DFT results

r²SCAN run on Nb2Cu3Ti intermetallic [#194] finished: density of states within about 0.4 eV of the Fermi level = 0.790 states/eV per atom
TM run on Hf3NbSe7Te [#156] finished: density of states within about 0.4 eV of the Fermi level = 0.269 states/eV per atom
rev-vdW-DF2 run on zirconium tungsten molybdenum sulfide (Zr2WMoS8) [#25] finished: density of states within about 0.4 eV of the Fermi level = 0.584 states/eV per atom
r²SCAN run on Cu2CdGeS2Te2 [Ama2] finished: density of states within about 0.4 eV of the Fermi level = 0.104 states/eV per atom
HISS run on LiFe2B2 [I4/mmm] finished: density of states within about 0.4 eV of the Fermi level = 0.262 states/eV per atom, largest spin moment on one atom = 2.611 μB
r²SCAN run on vanadium gallium sulfide (V2GaS4) [#227] (remark: not the ground state; doubtful: the average over energy may be far from the value at the Fermi level itself, and can even change the other way) finished: density of states within about 0.4 eV of the Fermi level = 0.626 states/eV per atom
rVV10 run on VZr3Se5Te3 [#156] finished: density of states within about 0.4 eV of the Fermi level = 0.436 states/eV per atom, spin polarisation near the Fermi level = 42.25 %, largest spin moment on one atom = 1.472 μB
PBEsol run on YNi4Si6 [I-42m] finished: density of states within about 0.4 eV of the Fermi level = 0.407 states/eV per atom
HSE06+D3(BJ) run on hafnium zirconium titanium telluride (HfZr2TiTe8) [#10] finished: density of states within about 0.4 eV of the Fermi level = 0.232 states/eV per atom
LDA run on FeNi2 intermetallic [#62] finished: density of states within about 0.4 eV of the Fermi level = 0.985 states/eV per atom, spin polarisation near the Fermi level = -50.04 %, largest spin moment on one atom = 2.663 μB
r²SCAN run on hafnium cobalt nickel silicide (Hf3Co2Ni2Si5) [#25], at 12 GPa finished: density of states within about 0.4 eV of the Fermi level = 0.533 states/eV per atom
TM run on Ag4In3SbO4S4 [#107] finished: density of states within about 0.4 eV of the Fermi level = 0.248 states/eV per atom
r²SCAN run on tungsten gallium carbide (W3GaC2) [#194] finished: density of states within about 0.4 eV of the Fermi level = 0.567 states/eV per atom
PBEsol run on CeAgCd2 intermetallic [#131] finished: density of states within about 0.4 eV of the Fermi level = 2.342 states/eV per atom, spin polarisation near the Fermi level = 56.00 %, largest spin moment on one atom = 1.006 μB, energy relative to the Fm-3m order = 135.0 meV/atom
r²SCAN run on MoO2 [Pa-3] finished: density of states within about 0.4 eV of the Fermi level = 0.232 states/eV per atom, spin polarisation near the Fermi level = 96.88 %, largest spin moment on one atom = 1.893 μB
HSE06 run on MnPd4Ag [P-1] finished: density of states within about 0.4 eV of the Fermi level = 0.343 states/eV per atom, largest spin moment on one atom = 4.469 μB
r2SCAN+D3(BJ) run on hafnium zirconium vanadium nitride (Hf3Zr2VN6) [#156], -1% biaxial strain in the (0001) plane finished: density of states within about 0.4 eV of the Fermi level = 0.378 states/eV per atom, energy relative to the unstrained cell = 4.060 meV/atom, mean in-plane stress, positive in tension = -6.111 GPa
vdW-DF2 run on calcium vanadium oxide (CaV4O10) [#25], spins ferromagnetic finished: density of states within about 0.4 eV of the Fermi level = 0.220 states/eV per atom, spin polarisation near the Fermi level = 90.03 %, largest spin moment on one atom = 0.710 μB
PBEsol run on Sc5GeSeS4 [#12], +2.4% biaxial strain in the (010) plane finished: density of states within about 0.4 eV of the Fermi level = 0.228 states/eV per atom, energy relative to the unstrained cell = 12.84 meV/atom, mean in-plane stress, positive in tension = 4.125 GPa
optB88-vdW run on MnPd3Ni12 intermetallic [#123] finished: density of states within about 0.4 eV of the Fermi level = 1.440 states/eV per atom, spin polarisation near the Fermi level = -44.79 %, largest spin moment on one atom = 3.250 μB
LDA run on barium niobium oxide (BaNb5O8) [#83] finished: density of states within about 0.4 eV of the Fermi level = 0.207 states/eV per atom
PBEsol+SOC run on FeNi7B4 [Cmm2], +4.5% shear strain between [001] and [010] finished: density of states within about 0.4 eV of the Fermi level = 0.706 states/eV per atom, largest spin moment on one atom = 1.636 μB, largest orbital moment on one atom, in size = 0.023 μB
r2SCAN+rVV10 run on Ti8AgPdZn2 intermetallic [#139] finished: density of states within about 0.4 eV of the Fermi level = 0.661 states/eV per atom
TPSS run on hafnium tantalum oxide (HfTaO4) [#113] finished: density of states within about 0.4 eV of the Fermi level = 0.498 states/eV per atom